Relaxed structures from a DFT study of an O vacancy near the interface of amorphous HfO2 on monolayer WSe2

They can include metastable forms and reference structures, such as a clean host or a free molecule. Learned potentials proposed many of the starting structures, and made any amorphous part.

A periodic cell (H8Hf50O103Se32W16, charge +2), relaxed in r2SCAN+rVV10:
209
Lattice="13.1978 0 0 0 11.4296 0 0 0 20.1295" pbc="T T T"
Se 8.632 0.669 1.546
Se 6.951 3.518 1.531
Se 10.295 3.513 1.538
Se 8.609 6.401 1.521
Se 1.993 0.658 1.617
Se 5.291 0.696 1.601
Se 11.929 0.668 1.578
Se 0.364 3.517 1.573
Se 3.626 3.494 1.609
Se 2.002 6.392 1.606
Se 5.255 6.38 1.563
Se 11.931 6.379 1.56
Se 0.368 9.245 1.588
Se 3.617 9.282 1.617
Se 6.97 9.272 1.566
Se 10.289 9.258 1.559
W 5.315 2.599 3.25
W 8.63 2.581 3.193
W 11.909 2.573 3.24
W 0.344 5.421 3.241
W 3.634 5.415 3.246
W 6.96 5.436 3.179
W 10.265 5.428 3.191
W 5.299 8.312 3.207
W 8.624 8.305 3.202
W 11.913 8.282 3.238
W 6.979 11.174 3.228
W 10.27 11.155 3.236
W 1.984 2.56 3.275
W 2.003 8.299 3.272
W 0.352 11.138 3.276
W 3.654 11.16 3.287
Se 7.01 3.552 4.849
Se 5.316 6.392 4.836
Se 8.608 6.385 4.839
Se 5.35 0.704 4.931
Se 8.621 0.697 4.894
Se 11.896 0.678 4.922
Se 0.331 3.535 4.925
Se 3.637 3.519 4.918
Se 10.25 3.544 4.878
Se 1.976 6.376 4.9
Se 11.883 6.375 4.898
Se 0.343 9.228 4.937
Se 3.679 9.235 4.924
Se 6.968 9.248 4.871
Se 10.257 9.241 4.896
Se 1.997 0.66 4.954
H 2.851 5.784 6.987
H 5.887 6.702 7.031
O 5.46 3.517 7.258
H 8.459 7.092 7.303
H 0.347 0.38 7.49
O 3.494 6.097 7.641
O 0.068 10.906 7.709
O 0.96 2.136 7.754
O 10.997 2.46 7.89
O 6.132 6.361 7.908
O 8.38 7.775 7.986
O 2.959 9.408 8.015
Hf 5.894 1.831 8.136
O 4.035 1.032 8.226
O 1.023 7.775 8.486
Hf 12.733 3.17 8.648
O 13.111 5.057 8.565
Hf 4.901 4.794 8.681
O 6.066 11.188 8.804
O 11.88 8.75 8.898
Hf 2.419 1.941 9.046
O 10.684 6.44 9.015
Hf 2.997 7.618 8.978
O 7.786 1.725 9.118
Hf 0.612 9.736 9.13
O 3.099 3.863 9.18
Hf 4.099 10.498 9.196
Hf 9.98 8.29 9.287
O 5.081 8.613 9.283
Hf 10.021 2.155 9.478
O 8.863 3.922 9.531
Hf 12.743 6.778 9.512
Hf 6.81 7.567 9.462
O 2.11 11.396 9.636
O 5.526 3.001 9.729
O 8.09 9.306 9.833
O 4.111 6.194 10.149
Hf 7.544 11.291 10.126
O 6.485 5.421 10.169
O 9.552 0.23 10.334
O 11.807 1.35 10.301
O 0.871 2.929 10.267
O 11.291 3.66 10.405
O 2.375 9.08 10.461
Hf 9.96 5.279 10.62
O 1.616 6.341 10.553
Hf 7.234 3.483 10.724
O 8.794 7.067 10.722
O 13.163 10.706 10.929
Hf 2.255 4.504 10.969
O 3.173 1.799 11.088
O 13.15 8.153 11.111
O 10.449 9.062 11.184
O 11.642 6.148 11.348
O 4.429 10.75 11.3
Hf 11.247 11.105 11.487
O 6.761 1.436 11.628
O 6.39 7.797 11.576
Hf 1.854 11.291 11.702
Hf 12.67 2.689 11.873
Hf 5.204 6.022 11.868
O 7.118 10.342 11.868
O 8.769 4.33 12.006
Hf 1.778 7.876 12.017
Hf 8.469 8.677 12.116
Hf 4.603 1.3 12.339
O 3.674 4.742 12.339
O 6.202 4.158 12.434
O 0.831 4.328 12.38
O 3.836 7.794 12.419
Hf 11.778 7.697 12.642
Hf 5.269 9.315 12.644
O 0.852 1.35 12.703
O 11.31 1.238 12.781
O 1.541 9.692 12.987
O 9.381 10.587 13.027
O 3.13 0.274 13.283
Hf 7.738 0.324 13.36
O 11.862 3.681 13.455
O 0.516 7.266 13.543
O 9.817 7.989 13.493
O 11.945 9.661 13.457
O 8.533 2.146 13.627
O 5.673 11.385 13.673
Hf 7.818 4.15 13.828
O 7.102 8.819 13.791
O 3.893 2.534 13.887
O 5.257 6.258 14.003
O 7.987 6.145 14.11
O 11.567 6.198 14.116
Hf 0.179 5.121 14.235
Hf 10.536 2.395 14.282
Hf 2.066 1.636 14.458
Hf 4.303 4.414 14.464
O 2.606 5.621 14.582
O 4.65 9.045 14.626
Hf 0.515 9.645 14.741
O 0.845 3.211 14.874
Hf 10.331 9.986 14.861
O 9.53 4.122 15.012
O 6.269 3.856 15.068
Hf 9.837 6.398 15.116
Hf 6.687 7.426 15.189
O 10.198 0.628 15.29
Hf 3.374 7.322 15.295
O 7.703 11.197 15.266
O 1.43 11.317 15.355
Hf 5.583 10.678 15.621
O 1.777 8.503 15.786
O 12.126 10.357 15.84
O 10.284 8.253 15.954
O 11.545 2.54 16.084
O 13.188 5.202 16.278
O 5.122 6.994 16.358
O 2.419 2.068 16.467
O 4.253 4.052 16.541
O 8.104 6.812 16.519
O 6.069 1.082 16.677
O 6.547 9.234 16.654
O 10.502 5.546 16.8
O 8.159 2.751 16.91
Hf 0.261 3.198 16.924
O 4.009 11.021 16.855
Hf 8.351 0.68 17.035
O 9.76 10.485 17.048
Hf 11.473 0.479 17.11
Hf 6.242 3.398 17.081
O 2.859 6.617 17.09
Hf 10.113 3.604 17.273
Hf 1.994 0.115 17.419
O 12.601 7.926 17.383
O 0.151 1.132 17.536
Hf 1.513 7.924 17.928
Hf 10.723 8.759 17.895
O 10.026 1.542 18.003
O 6.492 5.121 18.038
Hf 3.239 3.115 18.096
Hf 12.243 5.968 18.084
O 11.903 3.908 18.246
Hf 4.723 6.421 18.227
O 1.399 9.913 18.307
O 1.426 3.686 18.407
Hf 5.084 0.523 18.463
Hf 8.284 6.511 18.465
Hf 6.897 9.371 18.647
O 11.795 10.415 18.636
O 7.329 11.395 18.582
O 5.245 2.595 18.659
O 8.75 8.542 18.687
O 3.122 1.127 18.797
O 10.567 6.937 18.831
H 12.749 10.271 18.808
O 9.046 4.558 18.864
O 3.544 7.999 18.948
O 0.738 6.485 19.02
O 6.433 7.414 18.961
O 3.593 4.97 19.147
H 3.961 8.842 19.241
O 5.143 10.13 19.241
H 2.673 5.285 19.279
H 8.456 3.989 19.379

A periodic cell (H8Hf50O103Se32W16), relaxed in r2SCAN+rVV10:
209
Lattice="13.1978 0 0 0 11.4296 0 0 0 20.1295" pbc="T T T"
Se 5.312 0.722 1.405
Se 11.952 0.669 1.549
Se 10.304 3.497 1.534
Se 5.271 6.402 1.545
Se 8.617 6.393 1.486
Se 10.323 9.246 1.533
Se 2.042 0.626 1.647
Se 8.615 0.64 1.584
Se 0.392 3.502 1.566
Se 3.67 3.479 1.63
Se 6.946 3.509 1.551
Se 2.027 6.377 1.6
Se 11.951 6.355 1.554
Se 0.385 9.227 1.572
Se 3.624 9.326 1.643
Se 7 9.316 1.578
W 8.649 2.577 3.194
W 11.929 2.562 3.232
W 0.372 5.403 3.236
W 3.676 5.444 3.242
W 10.266 5.42 3.179
W 6.97 5.477 3.167
W 5.314 8.319 3.197
W 8.688 8.276 3.179
W 11.932 8.269 3.222
W 10.33 11.122 3.219
W 6.815 11.276 3.239
W 5.335 2.433 3.255
W 1.999 2.55 3.271
W 1.992 8.28 3.263
W 0.335 11.11 3.263
W 3.842 11.247 3.276
Se 7.009 3.546 4.828
Se 5.343 6.421 4.838
Se 8.623 6.384 4.843
Se 7.003 9.278 4.833
Se 2.046 0.626 4.917
Se 8.628 0.666 4.865
Se 11.914 0.676 4.925
Se 0.352 3.52 4.922
Se 3.673 3.508 4.889
Se 10.264 3.536 4.868
Se 2.003 6.366 4.9
Se 11.898 6.359 4.881
Se 0.354 9.211 4.926
Se 10.285 9.226 4.886
Se 3.695 9.27 4.901
Se 5.421 0.751 5.16
H 2.95 5.888 6.885
H 5.933 6.656 7.012
O 5.431 3.532 7.257
H 8.439 7.162 7.255
H 0.359 0.369 7.421
O 3.49 6.107 7.665
O 0.071 10.919 7.711
O 0.97 2.145 7.762
O 10.992 2.466 7.891
O 6.15 6.346 7.912
Hf 5.905 1.795 8.022
O 8.368 7.798 7.986
O 2.886 9.425 8.06
O 4.04 1.03 8.24
O 1.012 7.764 8.496
Hf 12.732 3.156 8.648
O 13.096 5.048 8.611
Hf 4.907 4.783 8.68
O 6.054 11.177 8.816
O 11.878 8.758 8.905
Hf 2.43 1.949 9.046
O 10.674 6.449 9.015
Hf 2.987 7.607 8.988
O 7.784 1.707 9.09
Hf 0.64 9.741 9.104
O 3.097 3.868 9.199
Hf 4.092 10.5 9.203
Hf 9.974 8.3 9.277
O 5.056 8.609 9.261
Hf 10.006 2.152 9.467
O 8.846 3.913 9.527
Hf 12.729 6.785 9.52
Hf 6.801 7.566 9.452
O 2.11 11.407 9.646
O 5.545 3.005 9.697
O 8.081 9.313 9.846
Hf 7.529 11.302 10.124
O 6.486 5.435 10.185
O 4.112 6.204 10.161
O 9.548 0.23 10.333
O 11.81 1.347 10.282
O 0.868 2.924 10.275
O 11.267 3.65 10.419
O 2.361 9.088 10.492
Hf 9.939 5.278 10.611
O 1.622 6.349 10.56
Hf 7.206 3.467 10.708
O 8.78 7.073 10.712
O 13.161 10.695 10.92
Hf 2.249 4.507 10.973
O 3.177 1.804 11.095
O 13.138 8.136 11.131
O 10.441 9.064 11.181
O 4.43 10.745 11.304
O 11.616 6.142 11.353
Hf 11.247 11.103 11.469
O 6.75 1.433 11.627
O 6.374 7.808 11.573
Hf 1.843 11.277 11.703
Hf 12.661 2.688 11.866
Hf 5.203 6.024 11.872
O 7.108 10.346 11.876
O 8.757 4.347 12.004
Hf 1.772 7.874 12.031
Hf 8.46 8.682 12.107
Hf 4.597 1.289 12.341
O 3.667 4.744 12.341
O 6.187 4.15 12.433
O 0.817 4.333 12.377
O 3.827 7.798 12.445
Hf 11.767 7.687 12.649
O 0.843 1.343 12.699
Hf 5.269 9.316 12.665
O 11.301 1.236 12.764
O 1.523 9.689 12.997
O 9.372 10.581 13.028
O 3.122 0.262 13.281
Hf 7.731 0.318 13.368
O 11.857 3.674 13.454
O 9.805 7.978 13.486
O 11.937 9.65 13.463
O 8.531 2.141 13.614
O 0.505 7.262 13.558
O 5.667 11.379 13.695
Hf 7.813 4.15 13.819
O 7.103 8.811 13.793
O 3.885 2.525 13.884
O 5.253 6.255 14.015
O 7.975 6.14 14.124
O 11.559 6.188 14.12
Hf 0.173 5.118 14.24
Hf 10.53 2.389 14.277
Hf 2.058 1.625 14.457
Hf 4.305 4.404 14.46
O 2.603 5.612 14.581
O 4.662 9.037 14.647
Hf 0.508 9.629 14.754
O 0.84 3.204 14.863
Hf 10.324 9.98 14.86
O 9.521 4.114 15.005
O 6.267 3.833 15.058
Hf 9.827 6.39 15.122
Hf 6.693 7.438 15.221
O 10.216 0.617 15.272
Hf 3.385 7.309 15.296
O 7.713 11.201 15.274
O 1.419 11.309 15.351
Hf 5.587 10.673 15.659
O 1.787 8.49 15.781
O 12.12 10.34 15.844
O 10.28 8.246 15.951
O 11.541 2.536 16.075
O 13.19 5.195 16.275
O 5.126 6.99 16.372
O 2.409 2.066 16.458
O 4.251 4.043 16.525
O 8.113 6.799 16.53
O 6.081 1.063 16.711
O 6.568 9.23 16.674
O 10.515 5.527 16.786
O 3.996 11.027 16.846
O 8.159 2.737 16.901
Hf 0.262 3.188 16.92
O 9.761 10.482 17.04
Hf 11.474 0.473 17.104
Hf 8.342 0.667 17.059
Hf 6.246 3.402 17.081
O 2.864 6.607 17.088
Hf 10.109 3.594 17.273
Hf 2.008 0.11 17.417
O 12.598 7.914 17.378
O 0.149 1.127 17.524
Hf 1.517 7.912 17.929
Hf 10.723 8.752 17.896
O 10.027 1.534 17.997
O 6.489 5.123 18.027
Hf 3.239 3.117 18.094
Hf 12.242 5.955 18.093
O 11.903 3.894 18.238
Hf 4.725 6.424 18.248
O 1.397 9.905 18.283
O 1.423 3.691 18.392
Hf 5.093 0.532 18.522
Hf 8.287 6.508 18.495
O 5.237 2.618 18.64
O 11.791 10.413 18.625
O 7.336 11.388 18.612
O 8.757 8.536 18.67
Hf 6.898 9.37 18.709
O 3.12 1.135 18.789
O 9.048 4.547 18.849
O 10.564 6.925 18.816
H 12.74 10.277 18.827
O 0.74 6.471 19.007
O 6.437 7.409 18.959
O 3.521 7.985 18.954
O 3.601 4.96 19.14
O 5.111 10.095 19.175
H 2.693 5.277 19.33
H 3.924 8.821 19.28
H 8.525 3.994 19.451

A periodic cell (H8Hf50O103Se32W16), relaxed in r2SCAN+rVV10:
209
Lattice="13.1978 0 0 0 11.4296 0 0 0 20.1295" pbc="T T T"
Se 8.659 0.649 1.55
Se 6.975 3.5 1.533
Se 10.322 3.498 1.549
Se 8.646 6.391 1.53
Se 2.015 0.639 1.621
Se 5.315 0.671 1.602
Se 11.953 0.652 1.592
Se 0.385 3.501 1.583
Se 3.648 3.474 1.604
Se 2.017 6.375 1.597
Se 5.286 6.368 1.556
Se 11.956 6.362 1.571
Se 0.386 9.227 1.593
Se 10.312 9.239 1.569
Se 3.645 9.267 1.612
Se 7.005 9.254 1.562
W 5.336 2.58 3.248
W 8.652 2.562 3.198
W 3.656 5.399 3.236
W 6.988 5.42 3.178
W 10.293 5.412 3.204
W 5.327 8.298 3.205
W 8.649 8.289 3.214
W 11.936 8.262 3.247
W 10.294 11.136 3.245
W 7.006 11.152 3.23
W 2.011 2.542 3.278
W 11.933 2.556 3.254
W 0.37 5.407 3.251
W 2.028 8.279 3.27
W 0.377 11.119 3.285
W 3.677 11.141 3.289
Se 5.336 6.374 4.827
Se 8.63 6.365 4.848
Se 5.373 0.685 4.93
Se 8.646 0.678 4.898
Se 11.921 0.659 4.935
Se 0.361 3.518 4.934
Se 3.664 3.509 4.915
Se 7.026 3.537 4.852
Se 10.269 3.525 4.888
Se 2.012 6.36 4.906
Se 11.912 6.357 4.914
Se 0.372 9.207 4.942
Se 3.702 9.216 4.929
Se 6.989 9.231 4.878
Se 10.282 9.224 4.91
Se 2.023 0.644 4.961
H 5.804 6.701 7.052
H 2.78 5.714 7.207
O 5.443 3.447 7.253
H 8.475 7.031 7.313
H 0.361 0.371 7.544
O 3.517 6.113 7.691
O 0.117 10.876 7.722
O 0.947 2.101 7.762
O 11.002 2.519 7.819
O 6.117 6.332 7.892
O 8.396 7.717 7.991
Hf 5.947 1.746 8.109
O 2.832 9.402 8.181
O 4.016 0.984 8.261
O 13.133 5.071 8.475
O 1.045 7.699 8.55
O 7.96 1.412 8.562
Hf 12.708 3.201 8.616
Hf 4.973 4.727 8.707
O 11.932 8.651 8.912
O 6.019 11.163 8.926
O 10.693 6.385 9.023
Hf 2.395 1.909 9.077
O 3.147 3.825 9.121
Hf 2.995 7.548 9.117
Hf 0.639 9.671 9.127
Hf 10.008 8.242 9.306
O 5.016 8.546 9.341
Hf 4.075 10.5 9.276
Hf 9.947 2.042 9.353
Hf 6.829 7.487 9.483
O 8.788 3.763 9.593
Hf 12.746 6.708 9.562
O 5.753 2.938 9.697
O 9.831 11.283 9.753
O 2.096 11.417 9.797
O 8.116 9.176 9.867
Hf 7.801 11.219 9.877
O 0.844 2.926 10.234
O 6.499 5.465 10.18
O 4.089 6.066 10.205
O 11.745 1.347 10.308
O 11.325 3.66 10.315
Hf 9.935 5.189 10.602
O 1.641 6.26 10.603
O 2.26 9.06 10.618
O 8.805 7.014 10.723
O 13.048 10.598 10.941
Hf 7.272 3.373 10.969
Hf 2.352 4.376 10.997
O 3.2 2.127 11.108
O 13.126 8.045 11.192
O 10.486 8.988 11.209
O 4.297 10.775 11.341
O 11.586 6.081 11.395
Hf 11.142 11.117 11.377
O 6.39 7.823 11.583
O 7.062 10.461 11.687
Hf 12.643 2.644 11.817
Hf 1.702 11.015 11.828
Hf 5.224 6.061 11.894
O 8.828 4.353 12.097
Hf 1.723 7.754 12.131
Hf 8.45 8.733 12.067
O 6.36 1.852 12.161
Hf 4.415 1.294 12.398
O 0.87 4.246 12.378
O 3.736 4.703 12.389
O 3.82 7.808 12.444
O 6.295 4.405 12.528
Hf 5.278 9.366 12.593
O 0.784 1.265 12.655
Hf 11.7 7.663 12.663
O 11.3 1.214 12.793
O 9.379 10.646 12.893
Hf 7.644 0.491 13.107
O 1.365 9.512 13.166
O 2.968 0.179 13.338
O 11.779 3.708 13.344
O 9.741 8.024 13.498
O 0.447 7.096 13.599
O 5.611 11.309 13.614
O 8.564 2.234 13.738
O 7.141 8.926 13.707
O 11.9 9.525 13.676
Hf 7.851 4.209 13.915
O 3.728 2.477 13.972
Hf 0.04 5.051 14.135
O 7.974 6.211 14.088
O 5.224 6.306 14.057
O 11.449 6.192 14.155
Hf 10.533 2.395 14.26
Hf 4.289 4.362 14.429
Hf 1.902 1.541 14.459
O 2.676 5.591 14.607
O 4.788 9.001 14.619
O 0.705 3.132 14.835
Hf 10.216 10.045 14.806
O 6.249 3.873 15.075
O 9.602 4.245 15.127
Hf 9.751 6.487 15.149
Hf 6.637 7.523 15.083
Hf 0.337 9.42 15.053
O 7.73 11.306 15.113
O 10.196 0.666 15.331
Hf 3.488 7.286 15.267
O 1.236 11.249 15.434
Hf 5.645 10.722 15.55
O 2.042 8.586 15.784
O 10.164 8.346 15.937
O 11.936 10.333 16.021
O 11.517 2.596 16.102
O 13.158 5.19 16.16
O 7.955 6.83 16.434
O 5.19 7.091 16.406
O 2.306 2.081 16.473
O 4.235 3.983 16.529
O 6.086 1.128 16.621
O 6.677 9.324 16.588
O 12.868 8.027 16.85
O 4.025 11.065 16.8
Hf 8.325 0.768 16.922
O 8.144 2.85 16.861
Hf 0.255 3.219 16.896
Hf 6.211 3.389 17.068
O 10.217 5.826 17.083
O 2.948 6.586 17.091
Hf 11.412 0.578 17.159
O 9.63 10.59 17.174
Hf 10.104 3.718 17.261
Hf 1.962 0.147 17.403
O 0.102 1.189 17.601
Hf 1.68 8.009 17.843
Hf 10.826 8.895 17.794
Hf 12.374 6.115 17.914
O 9.977 1.685 18.006
O 6.457 5.131 18.046
Hf 3.227 3.114 18.086
O 11.91 4.09 18.173
Hf 4.743 6.476 18.234
Hf 8.176 6.426 18.32
O 1.395 9.957 18.316
Hf 5.098 0.494 18.406
O 1.433 3.771 18.368
O 7.322 0.044 18.524
Hf 7.096 9.422 18.541
O 8.877 8.36 18.595
O 5.245 2.568 18.653
O 11.759 10.536 18.709
O 3.13 1.123 18.783
O 9.014 4.567 18.923
O 0.803 6.616 18.891
O 11.266 7.393 18.946
O 6.466 7.489 18.906
O 3.609 8.087 18.93
H 12.704 10.415 18.924
O 3.638 4.966 19.146
H 2.715 5.28 19.239
H 4.115 8.919 19.151
O 5.273 10.086 19.156
H 8.486 3.978 19.48

A periodic cell (H8Hf50O103Se32W16, charge +1, net moment 1 μB), relaxed in r2SCAN+rVV10:
209
Lattice="13.1978 0 0 0 11.4296 0 0 0 20.1295" pbc="T T T"
Se 6.977 3.508 1.532
Se 10.323 3.505 1.549
Se 8.647 6.398 1.527
Se 2.015 0.646 1.62
Se 5.315 0.68 1.6
Se 8.661 0.657 1.551
Se 11.952 0.659 1.59
Se 0.384 3.509 1.58
Se 3.647 3.482 1.603
Se 2.018 6.383 1.599
Se 5.285 6.376 1.555
Se 11.958 6.37 1.572
Se 0.386 9.234 1.593
Se 10.314 9.247 1.569
Se 3.645 9.275 1.612
Se 7.006 9.263 1.561
W 5.336 2.589 3.245
W 8.653 2.571 3.198
W 3.657 5.407 3.236
W 6.989 5.428 3.175
W 10.294 5.42 3.203
W 5.328 8.307 3.204
W 8.65 8.296 3.212
W 11.937 8.27 3.247
W 10.294 11.144 3.246
W 7.006 11.161 3.229
W 2.009 2.55 3.276
W 11.934 2.563 3.253
W 0.369 5.413 3.251
W 2.029 8.289 3.27
W 0.377 11.127 3.284
W 3.678 11.149 3.288
Se 7.027 3.545 4.849
Se 5.338 6.383 4.826
Se 8.63 6.373 4.845
Se 5.374 0.696 4.929
Se 8.645 0.687 4.898
Se 11.922 0.667 4.933
Se 0.361 3.525 4.933
Se 3.662 3.515 4.911
Se 10.271 3.533 4.886
Se 2.01 6.367 4.901
Se 11.911 6.364 4.913
Se 0.373 9.216 4.941
Se 3.703 9.225 4.928
Se 6.991 9.239 4.876
Se 10.282 9.231 4.909
Se 2.023 0.652 4.958
H 5.851 6.652 7.03
H 2.803 5.776 7.109
O 5.425 3.455 7.235
H 8.474 6.978 7.313
H 0.346 0.368 7.53
O 3.509 6.12 7.675
O 0.096 10.88 7.732
O 0.949 2.097 7.759
O 10.985 2.483 7.839
O 6.128 6.301 7.892
O 8.395 7.669 7.987
Hf 5.929 1.763 8.091
O 2.805 9.414 8.172
O 4.02 0.994 8.268
O 13.122 5.044 8.509
O 1.036 7.69 8.543
Hf 12.708 3.172 8.62
O 7.913 1.465 8.709
Hf 4.93 4.727 8.686
O 6.026 11.129 8.829
O 11.921 8.641 8.91
O 10.692 6.362 9.034
Hf 2.394 1.913 9.075
O 3.111 3.846 9.121
Hf 2.992 7.553 9.092
Hf 0.642 9.669 9.116
Hf 4.076 10.494 9.248
Hf 10.004 8.212 9.29
O 5.024 8.564 9.288
Hf 9.958 2.057 9.384
Hf 6.808 7.482 9.46
O 8.78 3.777 9.613
Hf 12.751 6.701 9.561
O 5.689 2.954 9.678
O 8.103 9.183 9.798
O 2.107 11.422 9.796
Hf 7.722 11.171 9.887
O 9.755 11.362 9.891
O 0.834 2.901 10.239
O 6.498 5.433 10.199
O 4.14 6.137 10.17
O 11.763 1.326 10.308
O 11.295 3.633 10.334
Hf 9.942 5.193 10.623
O 1.664 6.256 10.597
O 2.271 9.059 10.612
O 8.795 7.02 10.723
Hf 7.204 3.482 10.926
O 13.061 10.581 10.933
Hf 2.321 4.359 11.006
O 3.213 2.144 11.105
O 13.131 8.034 11.19
O 10.466 8.995 11.196
O 4.357 10.782 11.31
O 11.593 6.073 11.402
Hf 11.171 11.097 11.403
O 6.388 7.84 11.561
O 7.101 10.467 11.701
Hf 12.639 2.628 11.829
Hf 1.71 11.018 11.817
Hf 5.2 6.083 11.901
O 6.461 1.764 11.995
O 8.791 4.359 12.094
Hf 1.731 7.75 12.121
Hf 8.458 8.711 12.07
Hf 4.46 1.302 12.357
O 0.848 4.236 12.375
O 3.709 4.743 12.374
O 3.834 7.818 12.439
O 6.241 4.376 12.543
Hf 5.277 9.369 12.605
O 0.781 1.251 12.66
Hf 11.709 7.658 12.67
O 11.276 1.212 12.786
O 9.372 10.651 12.923
Hf 7.665 0.448 13.2
O 1.383 9.514 13.157
O 3.003 0.192 13.293
O 11.775 3.697 13.355
O 9.741 8.018 13.493
O 0.449 7.095 13.592
O 11.904 9.538 13.644
O 5.628 11.334 13.628
O 8.553 2.215 13.715
O 7.136 8.926 13.701
O 3.772 2.481 13.936
Hf 7.846 4.207 13.916
Hf 0.039 5.05 14.143
O 7.964 6.208 14.091
O 5.222 6.311 14.059
O 11.448 6.187 14.155
Hf 10.525 2.398 14.274
Hf 1.935 1.547 14.447
Hf 4.301 4.365 14.428
O 2.675 5.585 14.607
O 4.779 9.012 14.622
O 0.721 3.127 14.825
Hf 10.241 10.045 14.826
Hf 0.361 9.44 15.029
O 6.256 3.853 15.075
O 9.587 4.228 15.116
Hf 6.636 7.529 15.101
Hf 9.75 6.48 15.156
O 7.716 11.299 15.155
O 10.188 0.666 15.33
Hf 3.478 7.278 15.28
O 1.276 11.253 15.412
Hf 5.62 10.721 15.579
O 2.027 8.576 15.786
O 10.189 8.337 15.937
O 11.968 10.355 15.986
O 11.514 2.592 16.103
O 13.153 5.184 16.16
O 7.962 6.841 16.439
O 5.186 7.087 16.41
O 2.327 2.08 16.458
O 4.244 3.989 16.523
O 6.66 9.325 16.604
O 6.084 1.118 16.653
O 4.019 11.059 16.819
O 8.148 2.836 16.873
Hf 0.259 3.212 16.888
O 12.848 8.023 16.885
Hf 8.33 0.758 16.969
Hf 6.216 3.388 17.078
O 10.218 5.804 17.07
O 2.939 6.584 17.097
Hf 11.42 0.568 17.159
O 9.655 10.578 17.155
Hf 10.105 3.708 17.279
Hf 1.968 0.151 17.402
O 0.111 1.185 17.585
Hf 10.831 8.871 17.811
Hf 12.376 6.1 17.93
Hf 1.666 8.008 17.852
O 9.985 1.669 18.018
O 6.462 5.135 18.04
Hf 3.23 3.121 18.081
O 11.913 4.074 18.175
Hf 4.737 6.475 18.243
Hf 8.177 6.427 18.331
O 1.392 9.96 18.309
Hf 5.095 0.502 18.436
O 1.433 3.772 18.353
O 7.334 0.033 18.558
O 8.868 8.366 18.594
Hf 7.078 9.414 18.568
O 5.243 2.58 18.661
O 11.779 10.516 18.692
O 3.127 1.133 18.783
O 9.016 4.566 18.927
O 0.801 6.611 18.904
O 6.463 7.481 18.917
O 3.602 8.086 18.93
H 12.727 10.396 18.902
O 11.231 7.351 18.953
O 3.634 4.966 19.147
H 4.099 8.918 19.162
O 5.26 10.088 19.166
H 2.713 5.281 19.251
H 8.502 3.987 19.506
